We ran r²SCAN on CuAlS2 in P42/m (on the lattice of CuAlSe2) and found that its mean nearest-neighbour distance is 2.183 Å and its average S-site bond length (3 nearest neighbors) is 2.245 Å.

When Hf$_{2}$SnGeO$_{8}$ in Cmmm (on the lattice of Hf2TiGeO8) is calculated with r²SCAN, the mean nearest-neighbour distance is 1.946 Å and the average Sn-site bond length (6 nearest neighbors) is 2.048 Å.

When La3PbB in Pm-3m (on the lattice of Tm3PbB) is calculated with PBEsol, the mean nearest-neighbour distance is 2.678 Å and the average La-site bond length (2 nearest neighbors) is 2.474 Å.

When V$_{2}$Se$_{3}$ in P$\bar{3}$1c (on the lattice of Cr2Se3) is calculated with r²SCAN, the mean nearest-neighbour distance is 2.508 Å and the average V-site bond length (6 nearest neighbors) is 2.563 Å.

We ran r²SCAN on Rh$_{3}$Te$_{4}$ in C2/m (on the lattice of Ti3Te4) and found that its mean nearest-neighbour distance is 2.684 Å and its average Rh-site bond length (first coordination sphere) is 2.992 Å.

When Cd4SeTe3 in P3m1 (on the lattice of Cd4STe3) is calculated with r²SCAN, the mean nearest-neighbour distance is 2.746 Å and the average Se-site bond length (4 nearest neighbors) is 2.691 Å.

We ran r²SCAN on La3Pd4Ga4 in Immm (on the lattice of La3Pd4Si4) and found that its mean nearest-neighbour distance is 2.658 Å and its average Ga-site bond length (first coordination sphere) is 2.468 Å.

When Mn$_{3}$C$_{4}$ in Immm (on the lattice of Mn3B4) is calculated with PBEsol, the mean nearest-neighbour distance is 1.825 Å and the average C-site bond length (first coordination sphere) is 1.873 Å.

When Ag2AuSn in P4/mmm (on the lattice of Cu2AuSn) is calculated with PBEsol, the mean nearest-neighbour distance is 2.763 Å and the average Ag-site bond length (12 nearest neighbors) is 2.796 Å.

When WNb$_{3}$S$_{7}$Te in Pm (+2.4% biaxial strain in the (001) plane, other dimensions held) is calculated with r2SCAN+rVV10, the mean nearest-neighbour distance is 2.486 Å, the shortest center-to-vertex distance in the W coordination polyhedron is 2.407 Å and the maximum distance from W to its first-shell neighbors is 2.446 Å.

We ran PBEsol on a nanosheet of As$_{5}$P (+3% biaxial strain in its plane) and found that its mean nearest-neighbour distance is 2.421 Å, its vertical height h between the lowest and highest atoms is 2.565 Å, its shortest center-to-vertex distance in the As coordination polyhedron is 2.337 Å and its maximum distance from As to its first-shell neighbors is 2.526 Å.

When stannite copper zinc silicon sulfide in I$\bar{4}$2m (+1.6% biaxial strain in the (110) plane, other dimensions held) is calculated with r²SCAN, the mean nearest-neighbour distance is 2.226 Å, the shortest center-to-vertex distance in the Zn coordination polyhedron is 2.370 Å and the maximum distance from Zn to its first-shell neighbors is 2.389 Å.